DFT results

Task: estimate the harmonic transition-state theory on rev-vdW-DF2 result for the elementary step CHCHCHC* + * → CCHCHC* + H* on Ir(100) (remark: this method missed its lab check on barriers).
Answer: log10 kf(200 °C) in s⁻¹ 8.5, log10 kf(300 °C) in s⁻¹ 9.4, log10 kf(400 °C) in s⁻¹ 10.0 and log10 of the site-normalized backward rate constant in s⁻¹ at unit coverages, 300 °C 6.3

Task: estimate the harmonic transition-state theory on RPBE//rev-vdW-DF2 result for the breakup of surface-bound CH₃OH into adsorbed CH₃ and OH fragments on the (0001) face of ruthenium already carrying 5.9 C₂H₅ per square nanometer (1.02 nm² surface supercell) (remark: the program warned about an electronic state; a lower path, on which other bonds change too, may exist; the reactant is unbound in this method, so this means little).
Answer: log10 kf(200 °C) in s⁻¹ -16.7, log10 kf(300 °C) in s⁻¹ -11.7 and log10 kf(400 °C) in s⁻¹ -8.2

Q: What does harmonic transition-state theory on optB88-vdW//rev-vdW-DF2 give for the reaction Rh(C2H4)2(acac)* → Rh(CH3C(O)CHC(CH2)O)(C2H4)2* + H* on Rh(111) precovered with 15.9 Si per nm² (1.57 nm² cell, acac: acetylacetonate) (remark: the same calculation in rev-vdW-DF2 missed its lab check on clean surfaces' barriers)?
A: The log10 kf(200 °C) in s⁻¹ is -5.2, the log10 kf(300 °C) in s⁻¹ is -2.2, the log10 kf(400 °C) in s⁻¹ is 0.0, the log10 of the site-normalized backward rate constant in s⁻¹ at unit coverages, 300 °C is -7.1 and the log10 of the reaction probability per incident gas molecule at 300 °C is -10.4.

Task: estimate the harmonic transition-state theory on rev-vdW-DF2 result for the reaction Al(CH3CH(CH2)CH3)3I* + ZrI3* → Al(CH3CH(CH2)CH3)2I* + Zr(CH3CH(CH2)CH3)I3* on Al-terminated D023-ZrAl3(110) (remark: this method missed its lab check on barriers; an adsorbate has partly split).
Answer: log10 of the forward rate constant in s⁻¹ at 200 °C, per site at unit coverages -1.1, log10 of the forward rate constant in s⁻¹ at 300 °C, per site at unit coverages 1.0 and log10 of the forward rate constant in s⁻¹ at 400 °C, per site at unit coverages 2.5

Q: What does harmonic transition-state theory on RPBE//rev-vdW-DF2 give for the reaction Ti(CH3)Cl3* → TiCl3* + CH3* on Al-terminated Al3Ti(110) precovered with 3.6 CH3CH(CH2)CH3 per nm² (1.4 nm² cell) (remark: the barrier may be too high, as the path starts above the reactants' lowest state; the layer rearranges into a higher form than its reference, and a lower one may exist; a lower path may have been missed; DFT didn't follow the whole path; may be too fast, as any rise to the separated fragments isn't counted; the reactant is unbound in this method, so this means little)?
A: The log10 kf(200 °C) in s⁻¹ is -15.2, the log10 kf(300 °C) in s⁻¹ is -10.6 and the log10 kf(400 °C) in s⁻¹ is -7.4.

Task: estimate the harmonic transition-state theory on optB88-vdW//rev-vdW-DF2 result for the reaction AlH(N(CH3)2)2* → Al(N(CH3)2)2* + H* on Al/Ru-terminated RuAl(110) (remark: the same calculation in rev-vdW-DF2 missed its lab check on barriers).
Answer: log10 kf(200 °C) in s⁻¹ 10.4, log10 kf(300 °C) in s⁻¹ 11.0, log10 kf(400 °C) in s⁻¹ 11.3 and log10 of the reaction probability per incident gas molecule at 300 °C 0.0

Q: What does harmonic transition-state theory on optB88-vdW//rev-vdW-DF2 give for AlI(ads) → Al(ads) + I(ads) on NiAl(100) (Al termination) (remark: the same calculation in rev-vdW-DF2 missed its lab check on barriers)?
A: The log10 kf(200 °C) in s⁻¹ is 9.5, the log10 kf(300 °C) in s⁻¹ is 10.0, the log10 kf(400 °C) in s⁻¹ is 10.3, the log10 of the site-normalized backward rate constant in s⁻¹ at unit coverages, 300 °C is 6.1 and the log10 of the reaction probability per incident gas molecule at 300 °C is 0.0.

Task: estimate the harmonic transition-state theory on r2SCAN+rVV10//rev-vdW-DF2 result for the reaction SiH2I2* → SiH2I* + I* on Si-terminated C54-TiSi2(111) precovered with 3.9 (Cp) per nm² (1.82 nm² cell) (remark: the same calculation in rev-vdW-DF2 missed its lab check on clean surfaces' barriers; an adsorbed state may be short-lived; it may split as it lands; the layer has a lower arrangement that the search missed; the barrier may be far too high, as the top wasn't joined to the reactant; no saddle, as the path falls straight to the products).
Answer: log10 kf(200 °C) in s⁻¹ 3.3, log10 kf(300 °C) in s⁻¹ 4.8 and log10 kf(400 °C) in s⁻¹ 5.8

Task: estimate the harmonic transition-state theory on r2SCAN+rVV10//rev-vdW-DF2 result for the reaction CO* → C* + O* on Si-terminated NbSi2(10-12) precovered with 11.7 O per nm² (1.53 nm² surface supercell) (remark: the same calculation in rev-vdW-DF2 missed its lab check on clean surfaces' barriers; the surface itself rearranges; the layer rearranges into a higher form than its reference, and a lower one may exist; the layer has a lower arrangement that the search missed; may include a further rebuilding of the surface).
Answer: log10 kf(200 °C) in s⁻¹ 10.6, log10 kf(300 °C) in s⁻¹ 10.8 and log10 kf(400 °C) in s⁻¹ 10.9

Task: estimate the harmonic transition-state theory on optB88-vdW//rev-vdW-DF2 result for the conversion of Al(CH₃)* + H* to Al* + CH₄* over the platinum (111) surface (remark: the same calculation in rev-vdW-DF2 missed its lab check on barriers).
Answer: log10 of the forward rate constant in s⁻¹ at 200 °C, per site at unit coverages -3.8, log10 of the forward rate constant in s⁻¹ at 300 °C, per site at unit coverages -1.0, log10 of the forward rate constant in s⁻¹ at 400 °C, per site at unit coverages 1.0 and log10 of the site-normalized backward rate constant in s⁻¹ at unit coverages, 300 °C 3.9

Task: estimate the harmonic transition-state theory on r2SCAN+rVV10//rev-vdW-DF2 result for the surface reaction CHNH* → CH* + NH* on η2 CuAl(001) (Al/Cu termination, b < c < a setting) (remark: the same calculation in rev-vdW-DF2 missed its lab check on barriers).
Answer: log10 kf(200 °C) in s⁻¹ -4.0, log10 kf(300 °C) in s⁻¹ -0.9, log10 kf(400 °C) in s⁻¹ 1.2 and log10 of the site-normalized backward rate constant in s⁻¹ at unit coverages, 300 °C -0.8

Q: What does harmonic transition-state theory on optB88-vdW//rev-vdW-DF2 give for the elementary step Hf(HF)NF* → HfNF* + HF* on HfN(100) with mixed Hf/N termination (remark: the same calculation in rev-vdW-DF2 missed its lab check on barriers; freeing the products takes more than this barrier; a reactant or product has no intact minimum)?
A: The log10 kf(200 °C) in s⁻¹ is 9.0, the log10 kf(300 °C) in s⁻¹ is 9.7 and the log10 kf(400 °C) in s⁻¹ is 10.2.

Q: What does harmonic transition-state theory on RPBE//rev-vdW-DF2 give for the dissociation of CH₂CCHC* into CHCCHC* and H* on the Si-terminated HfSi(210) surface (lattice parameters b < c < a)?
A: The log10 kf(200 °C) in s⁻¹ is -1.2, the log10 kf(300 °C) in s⁻¹ is 1.3, the log10 kf(400 °C) in s⁻¹ is 3.1 and the log10 of the site-normalized backward rate constant in s⁻¹ at unit coverages, 300 °C is 6.8.

Q: What does harmonic transition-state theory on RPBE//rev-vdW-DF2 give for the reaction SiH2I2* → SiH2I* + I* on Si-terminated NiSi2(111) precovered with 15.6 Si per nm² (1.15 nm² cell) (remark: the reactant is unbound in this method, so this means little)?
A: The log10 kf(200 °C) in s⁻¹ is 6.6, the log10 kf(300 °C) in s⁻¹ is 7.6 and the log10 kf(400 °C) in s⁻¹ is 8.3.

Q: What does harmonic transition-state theory on RPBE//rev-vdW-DF2 give for the reaction Mo(PhMe)2* → Mo(cyclo[C(CH2)CHCHCHCHCH])(PhMe)* + H* on Mo(110) precovered with 9.1 CO per nm² (1.75 nm² surface supercell) (remark: may be too fast, as any rise to the separated fragments isn't counted; the reactant is unbound in this method, so this means little)?
A: The log10 kf(200 °C) in s⁻¹ is 10.6, the log10 kf(300 °C) in s⁻¹ is 11.0 and the log10 kf(400 °C) in s⁻¹ is 11.4.

Q: What does harmonic transition-state theory on r2SCAN+rVV10//rev-vdW-DF2 give for the conversion of adsorbed Mo(NH₂)I₄ to adsorbed Mo(HI)(NH)I₃ on Mo/N-terminated β-Mo₂N(001) (remark: the same calculation in rev-vdW-DF2 missed its lab check on barriers; close to its periodic image, so may depend on the cell's size; only an estimate, as no saddle converged)?
A: The log10 kf(200 °C) in s⁻¹ is -4.3, the log10 kf(300 °C) in s⁻¹ is -0.9 and the log10 kf(400 °C) in s⁻¹ is 1.4.